DFT (r2SCAN) predicts that Au4 Hg1 Pb1 Sb2 in Pm has an E$_{form}$ of 0.0 eV/atom.
DFT (r2SCAN) gives Zr3Sn in Pm-3m an E$_{form}$ of -0.4 eV/atom.